Tl3VSe4 [I-43m, cubic]; r2SCAN+rVV10; atomic volume 29.0 Å^3/atom
AgIrF7 [Pnma], gap: own, wavelength: 589, thickness: 500; r2SCAN with independent particles and r2SCAN0's gap, where absorption reaches 1 per μm (remark: by direct transitions alone, 0.03 eV above the indirect gap); photon energy at which the absorption coefficient reaches 1 μm⁻¹ 3.13 eV
Na3Ba2Si2 [Cmmm]; G0W0 from r2SCAN; excited-electron lifetime at 2 eV from one-shot GW 3.6 fs; electron inelastic mean free path λ at 2 eV in the G0W0 approximation 1.3 nm; electron inelastic mean free path λ at 5 eV in the G0W0 approximation 0.4 nm; hot-hole lifetime at 2 eV (G0W0) 3.0 fs; hole λ_inel (2 eV, G₀W₀) 1.0 nm
Li2BeI4 (001) surface [I-42m, tetragonal]; r2SCAN+rVV10; specific surface energy 0.25 J m-2
MnUO4 [Imma], (001) surface; r2SCAN+U; ionization energy 5.88 eV
ordered W0.25Mo0.75 (111) surface [Fm-3m, cubic]; DFT (r2SCAN); specific surface energy 3.33 J m-2
MgGa2SiN4 [I-42m]; ensemble Monte Carlo (on r2SCAN's valleys corrected by HSE06); electron drift velocity reduction from E_peak to 2E_peak 19 %; maximum of the electron velocity–field curve 2.55 10⁷ cm/s; E-field to attain 90% of max. electron velocity 210 kV/cm; MC-simulated electron mobility μ_n along the applied field 890 cm²/(V s); average electron energy at 300 kV/cm 0.303 eV; average electron velocity over the first 50 nm at 300 kV/cm 2.51 10⁷ cm/s
Ba2SmSbO6 [Fm-3m], (210) surface; DFT (r2SCAN); specific surface energy 1.32 J m-2